Ni13Tb3B2 (space group P6/mmm, #191)
functional: r²SCAN
colour CIELAB (L*): 83
colour CIELAB (a*): -1
colour CIELAB (b*): 3
colour CIELAB (C*): 3

TaBaSe3 (space group P63/mmc, #194)
functional: r2SCAN+rVV10
colour CIELAB (L*): 64
colour CIELAB (a*): 0.00
colour CIELAB (b*): 6
colour CIELAB (C*): 6

TiHfCAs (space group P-6m2, #187)
functional: r²SCAN
colour CIELAB (L*): 71
colour CIELAB (a*): -1
colour CIELAB (b*): 0.00
colour CIELAB (C*): 1

InZnAg6 (space group R-3, #148)
functional: r²SCAN
colour CIELAB (L*): 91
colour CIELAB (a*): 1
colour CIELAB (b*): 0.00
colour CIELAB (C*): 1

Ni6FeTi (space group P4/mmm, #123)
functional: r²SCAN
colour CIELAB (L*): 86
colour CIELAB (a*): -1
colour CIELAB (b*): 2
colour CIELAB (C*): 2

Cu4TiHf2Si4 (space group Immm, #71)
functional: r²SCAN
colour CIELAB (L*): 76
colour CIELAB (a*): 1
colour CIELAB (b*): 0.00
colour CIELAB (C*): 1

LaTa2Ir2 (space group I4/mmm)
functional: r²SCAN
colour CIELAB (L*): 76
colour CIELAB (a*): -1
colour CIELAB (b*): 3
colour CIELAB (C*): 3

AlGa2AgBa (space group I-4m2, #119)
functional: r²SCAN
colour CIELAB (L*): 79
colour CIELAB (a*): -3
colour CIELAB (b*): 0.00
colour CIELAB (C*): 3

Ni3Mn2La (space group P6/mmm, #191)
functional: r²SCAN
colour CIELAB (L*): 79
colour CIELAB (a*): 2
colour CIELAB (b*): 3
colour CIELAB (C*): 4

GaPt4La2Si3 (space group P-4m2, #115)
functional: r²SCAN
colour CIELAB (L*): 73
colour CIELAB (a*): 5
colour CIELAB (b*): 5
colour CIELAB (C*): 7

Sr2Pd3Sn2 (space group C2/m)
functional: r²SCAN
colour CIELAB (L*): 75
colour CIELAB (a*): 2
colour CIELAB (b*): 6
colour CIELAB (C*): 6

Ti4Ta2Mo (space group P-1)
functional: r²SCAN
colour CIELAB (L*): 78
colour CIELAB (a*): 2
colour CIELAB (b*): 5
colour CIELAB (C*): 5